HSE06 gives Na$_{\mathrm{In}}$ in InP (charge -2) (remark: its small supercell probably lowers the symmetry) a Na self-force constant along the softest principal axis of 4.2 eV/Å², an on-site force constant of Na along the intermediate principal axis of 4.3 eV/Å² and a Na self-force constant along the stiffest principal axis of 4.3 eV/Å².